formula  theory  W_sep [J/m^2]  shortest distance across the interface [Å]  junction contact potential [eV]
cubic Ir(110) on top of cubic CoSi2(110), lattice match 4  r2SCAN+rVV10  4.96  2.35  0.160